Calculated properties

crystal	method	result
Ta substituting for W in an isolated 2H-WSe2 monolayer biaxially stretched by 2%	rev-vdW-DF2	favoured charge state q for EF in the middle of the gap -1 e
Ni substitutional at the Mo site of freestanding single-layer 2H-MoS2	r²SCAN+rVV10	favoured charge state q for EF in the middle of the gap 0.00 e
Hf substitutional at the S site of freestanding single-layer 2H-WS2	dielectric-dependent range-separated hybrid r²SCAN	favoured charge state q for EF in the middle of the gap 0.00 e; q_max (stable charge states) 1 e; lowest accessible stable charge state q 0.00 e
freestanding monolayer h-BN with Pd substituted at the N site	HSE06	favoured charge state q for EF in the middle of the gap 0.00 e; q_max (stable charge states) 1 e; lowest accessible stable charge state q -1 e